Calculated properties

- neutral Si atom interacting with a neutral Sn atom in vacuum, lowest electronic state found, classical scattering by the repulsive part of the potential, by centre-of-mass energy: scalar-relativistic MP2 (remark: not checked against measurements; the basis may hold a barely bound electron too tightly) momentum transfer cross-section σ_mt at a collision energy of 3000 eV 0.584 Å²
- an isolated pair of neutral V and Fe atoms, lowest electronic state found, classical scattering by the repulsive part of the potential, by centre-of-mass energy: scalar-relativistic ωB97M-V (remark: not checked against measurements) momentum transfer cross-section σ_mt at a collision energy of 100 eV 2.79 Å², momentum transfer cross-section σ_mt at a collision energy of 300 eV 1.77 Å², momentum transfer cross-section σ_mt at a collision energy of 1000 eV 0.990 Å², momentum transfer cross-section σ_mt at a collision energy of 3000 eV 0.509 Å²
- an isolated pair of neutral Si and Ag atoms, lowest electronic state found, classical scattering by the repulsive part of the potential, by centre-of-mass energy: scalar-relativistic CCSD(T) (remark: not checked against measurements) momentum transfer cross-section σ_mt at a collision energy of 100 eV 3.66 Å²
- an isolated pair of neutral Tc and Ba atoms, lowest electronic state found, classical scattering by the repulsive part of the potential, by centre-of-mass energy: scalar-relativistic PBE0 (remark: not checked against measurements) momentum transfer cross-section σ_mt at a collision energy of 100 eV 5.31 Å², momentum transfer cross-section σ_mt at a collision energy of 300 eV 3.50 Å², momentum transfer cross-section σ_mt at a collision energy of 1000 eV 1.97 Å², momentum transfer cross-section σ_mt at a collision energy of 3000 eV 1.07 Å²
- neutral Be atom interacting with a neutral Br atom in vacuum, lowest electronic state found, classical scattering by the repulsive part of the potential, by centre-of-mass energy: scalar-relativistic MP2 (remark: not checked against measurements) momentum transfer cross-section σ_mt at a collision energy of 100 eV 2.19 Å², momentum transfer cross-section σ_mt at a collision energy of 300 eV 1.11 Å², momentum transfer cross-section σ_mt at a collision energy of 1000 eV 0.475 Å², momentum transfer cross-section σ_mt at a collision energy of 3000 eV 0.181 Å²
- neutral Cu atom interacting with a neutral Br atom in vacuum, lowest electronic state found, classical scattering by the repulsive part of the potential, by centre-of-mass energy: scalar-relativistic PBE0 (remark: not checked against measurements) momentum transfer cross-section σ_mt at a collision energy of 100 eV 3.64 Å², momentum transfer cross-section σ_mt at a collision energy of 300 eV 2.33 Å², momentum transfer cross-section σ_mt at a collision energy of 1000 eV 1.32 Å², momentum transfer cross-section σ_mt at a collision energy of 3000 eV 0.677 Å²
- neutral He atom interacting with a neutral Be atom in vacuum, lowest electronic state found, classical scattering by the repulsive part of the potential, by centre-of-mass energy: scalar-relativistic PBE0 (remark: not checked against measurements) momentum transfer cross-section σ_mt at a collision energy of 100 eV 0.544 Å², momentum transfer cross-section σ_mt at a collision energy of 300 eV 0.187 Å², momentum transfer cross-section σ_mt at a collision energy of 1000 eV 0.0422 Å²
- neutral As atom interacting with a neutral Ag atom in vacuum, lowest electronic state found, classical scattering by the repulsive part of the potential, by centre-of-mass energy: scalar-relativistic r²SCAN (remark: not checked against measurements) momentum transfer cross-section σ_mt at a collision energy of 100 eV 4.46 Å², momentum transfer cross-section σ_mt at a collision energy of 300 eV 2.91 Å², momentum transfer cross-section σ_mt at a collision energy of 1000 eV 1.60 Å², momentum transfer cross-section σ_mt at a collision energy of 3000 eV 0.841 Å²
- neutral S atom interacting with a neutral La atom in vacuum, lowest electronic state found, classical scattering by the repulsive part of the potential, by centre-of-mass energy: scalar-relativistic r²SCAN (remark: not checked against measurements) momentum transfer cross-section σ_mt at a collision energy of 100 eV 4.62 Å², momentum transfer cross-section σ_mt at a collision energy of 300 eV 2.77 Å², momentum transfer cross-section σ_mt at a collision energy of 1000 eV 1.35 Å², momentum transfer cross-section σ_mt at a collision energy of 3000 eV 0.656 Å²
- an isolated pair of neutral B and Cs atoms, lowest electronic state found, classical scattering by the repulsive part of the potential, by centre-of-mass energy: scalar-relativistic LDA (remark: not checked against measurements; the basis may hold a barely bound electron too tightly) momentum transfer cross-section σ_mt at a collision energy of 1000 eV 0.735 Å², momentum transfer cross-section σ_mt at a collision energy of 3000 eV 0.307 Å²
- neutral K atom interacting with a neutral Ga atom in vacuum, lowest electronic state found, classical scattering by the repulsive part of the potential, by centre-of-mass energy: scalar-relativistic PBE0 (remark: not checked against measurements) momentum transfer cross-section σ_mt at a collision energy of 100 eV 3.67 Å², momentum transfer cross-section σ_mt at a collision energy of 300 eV 2.08 Å², momentum transfer cross-section σ_mt at a collision energy of 1000 eV 1.05 Å², momentum transfer cross-section σ_mt at a collision energy of 3000 eV 0.517 Å²
- neutral Ne atom interacting with a neutral Os atom in vacuum, lowest electronic state found, classical scattering by the repulsive part of the potential, by centre-of-mass energy: scalar-relativistic CCSD(T) (remark: not checked against measurements) momentum transfer cross-section σ_mt at a collision energy of 100 eV 3.34 Å², momentum transfer cross-section σ_mt at a collision energy of 300 eV 2.00 Å²
- an isolated pair of neutral Ga and Ta atoms, lowest electronic state found, classical scattering by the repulsive part of the potential, by centre-of-mass energy: scalar-relativistic MP2 (remark: not checked against measurements; less sure, as one determinant describes the pair poorly) momentum transfer cross-section σ_mt at a collision energy of 100 eV 4.45 Å²
- neutral K atom interacting with a neutral Hg atom in vacuum, lowest electronic state found, classical scattering by the repulsive part of the potential, by centre-of-mass energy: scalar-relativistic MP2 (remark: not checked against measurements; less sure, as one determinant describes the pair poorly) momentum transfer cross-section σ_mt at a collision energy of 3000 eV 0.805 Å²
- neutral Ar atom interacting with a neutral I atom in vacuum, lowest electronic state found, classical scattering by the repulsive part of the potential, by centre-of-mass energy: scalar-relativistic PBE0 (remark: not checked against measurements) momentum transfer cross-section σ_mt at a collision energy of 100 eV 4.95 Å², momentum transfer cross-section σ_mt at a collision energy of 300 eV 2.90 Å², momentum transfer cross-section σ_mt at a collision energy of 1000 eV 1.43 Å², momentum transfer cross-section σ_mt at a collision energy of 3000 eV 0.693 Å²
- an isolated pair of neutral V and Cd atoms, lowest electronic state found, classical scattering by the repulsive part of the potential, by centre-of-mass energy: scalar-relativistic MP2 (remark: not checked against measurements) momentum transfer cross-section σ_mt at a collision energy of 100 eV 4.27 Å², momentum transfer cross-section σ_mt at a collision energy of 300 eV 2.58 Å², momentum transfer cross-section σ_mt at a collision energy of 1000 eV 1.40 Å², momentum transfer cross-section σ_mt at a collision energy of 3000 eV 0.731 Å²
- neutral Ne atom interacting with a neutral Sc atom in vacuum, lowest electronic state found, classical scattering by the repulsive part of the potential, by centre-of-mass energy: scalar-relativistic PBE0 (remark: not checked against measurements) momentum transfer cross-section σ_mt at a collision energy of 100 eV 2.57 Å², momentum transfer cross-section σ_mt at a collision energy of 300 eV 1.37 Å², momentum transfer cross-section σ_mt at a collision energy of 1000 eV 0.654 Å², momentum transfer cross-section σ_mt at a collision energy of 3000 eV 0.271 Å²
- neutral N atom interacting with a neutral In atom in vacuum, lowest electronic state found, classical scattering by the repulsive part of the potential, by centre-of-mass energy: scalar-relativistic CCSD(T) (remark: not checked against measurements) momentum transfer cross-section σ_mt at a collision energy of 100 eV 2.80 Å², momentum transfer cross-section σ_mt at a collision energy of 300 eV 1.63 Å², momentum transfer cross-section σ_mt at a collision energy of 1000 eV 0.812 Å², momentum transfer cross-section σ_mt at a collision energy of 3000 eV 0.363 Å²
- neutral B atom interacting with a neutral S atom in vacuum, lowest electronic state found, classical scattering by the repulsive part of the potential, by centre-of-mass energy: scalar-relativistic PBE0 (remark: not checked against measurements) momentum transfer cross-section σ_mt at a collision energy of 100 eV 1.87 Å², momentum transfer cross-section σ_mt at a collision energy of 300 eV 0.906 Å², momentum transfer cross-section σ_mt at a collision energy of 1000 eV 0.364 Å², momentum transfer cross-section σ_mt at a collision energy of 3000 eV 0.130 Å²
- neutral S atom interacting with a neutral Cu atom in vacuum, lowest electronic state found, classical scattering by the repulsive part of the potential, by centre-of-mass energy: scalar-relativistic CCSD(T) (remark: not checked against measurements; less sure, as one determinant describes the pair poorly) momentum transfer cross-section σ_mt at a collision energy of 3000 eV 0.443 Å²
- an isolated pair of neutral F and Mg atoms, lowest electronic state found, classical scattering by the repulsive part of the potential, by centre-of-mass energy: scalar-relativistic ωB97M-V (remark: not checked against measurements) momentum transfer cross-section σ_mt at a collision energy of 100 eV 2.10 Å², momentum transfer cross-section σ_mt at a collision energy of 300 eV 1.02 Å², momentum transfer cross-section σ_mt at a collision energy of 1000 eV 0.431 Å², momentum transfer cross-section σ_mt at a collision energy of 3000 eV 0.169 Å²
- neutral Na atom interacting with a neutral P atom in vacuum, lowest electronic state found, classical scattering by the repulsive part of the potential, by centre-of-mass energy: scalar-relativistic MP2 (remark: not checked against measurements) momentum transfer cross-section σ_mt at a collision energy of 100 eV 2.40 Å², momentum transfer cross-section σ_mt at a collision energy of 300 eV 1.34 Å², momentum transfer cross-section σ_mt at a collision energy of 1000 eV 0.593 Å², momentum transfer cross-section σ_mt at a collision energy of 3000 eV 0.234 Å²
- neutral N atom interacting with a neutral As atom in vacuum, lowest electronic state found, classical scattering by the repulsive part of the potential, by centre-of-mass energy: scalar-relativistic r²SCAN (remark: not checked against measurements) momentum transfer cross-section σ_mt at a collision energy of 100 eV 2.40 Å², momentum transfer cross-section σ_mt at a collision energy of 300 eV 1.36 Å², momentum transfer cross-section σ_mt at a collision energy of 1000 eV 0.628 Å², momentum transfer cross-section σ_mt at a collision energy of 3000 eV 0.275 Å²
- neutral H atom interacting with a neutral Br atom in vacuum, lowest electronic state found, classical scattering by the repulsive part of the potential, by centre-of-mass energy: scalar-relativistic PBE0 (remark: not checked against measurements) momentum transfer cross-section σ_mt at a collision energy of 100 eV 0.922 Å², momentum transfer cross-section σ_mt at a collision energy of 300 eV 0.405 Å², momentum transfer cross-section σ_mt at a collision energy of 1000 eV 0.141 Å², momentum transfer cross-section σ_mt at a collision energy of 3000 eV 0.0450 Å²